Computed values

According to DFT-PBEsol, alpha-quartz SiO2 [P3121] has a unit-cell parameter a of 4.958 Å and a unit-cell edge length c of 5.453 Å. In the lab, it shows a = 4.913, c = 5.405 Å (α-quartz).